Simulation summary

At the DFT-PBEsol level, Co7MnNi2 in P3m1 (remark: doubtful) shows a mean atomic volume of 10.3 A^3/atom.
According to SevenNet-0 (machine-learned potential), Cd2Hg2STe3 in P3m1, trigonal has an elastic modulus C44 of 7.68 GPa, an isotropic Poisson ratio (VRH) of 0.393, a longitudinal wave velocity of the polycrystalline aggregate of 2.657 km s⁻¹, a shear sound speed (polycrystalline) of 1.115 km s⁻¹ and a ΘD (elastic) of 115.7 K.
At the optB88-vdW level, Cd2Al2Te5 in P-3m1 (remark: doubtful: the gap is so narrow that the bands may be crossed or inverted) shows a theoretical direct band gap of 0.228 eV.
At the DFT-PBEsol level, Ca2MnN3 in P-1 shows a magnetization M of 0.00 μB/atom.
According to DFT-r2SCAN, Fe2Rh3Ge in P-3m1 has a crystal density of 10.13 g cm⁻³, an average nearest-neighbor distance of 2.544 Å, an a-axis length of 4.223 Å, a unit-cell parameter c of 10.47 Å and a mean first-shell distance ⟨R⟩ for the Rh site of 2.679 Å.
According to DFT-r2SCAN, Ti2V2C3N in R-3m, rhombohedral has a bulk modulus B0 of 300 GPa.
According to optPBE-vdW, LaAu2ScO4 in C2/m (remark: doubtful) has a hole eff. mass (directional harmonic avg.) of 0.969 m_e.
At the DFT-HSE06 level, BaPbMo2O8 in I-4 shows a mean atomic volume of 16.0 A^3/atom.
At the vdW-DF-cx level, GeSi5 in Fmm2, orthorhombic (on the lattice of SnSi5) shows a theoretical VBM–CBM gap of 0.00 eV.
At the MACE-MPA-0 (machine-learned potential) level, V5RhAl2 in P-4m2, tetragonal shows a Hill shear modulus of 61.38 GPa, a Young's modulus E in the Hill approximation of 161.1 GPa, an elastic modulus C11 of 245.7 GPa, an elastic modulus C12 of 87.31 GPa, an elastic modulus C13 of 87.53 GPa and an elastic modulus C33 of 273.0 GPa.
According to DFT-r2SCAN, Zr3TiN in Pm-3m, cubic has a DOS within ~0.2 eV of EF of 0.980 states/eV per atom.
According to CAM-B3LYP, stannite copper zinc germanium selenide in I-42m, tetragonal (+2% biaxial strain in the (100) plane, other dimensions held) has a ΔE vs. the undeformed cell of 7.482 meV atom⁻¹ and a direction-averaged in-plane stress σip (positive for tension) of 2.611 GPa.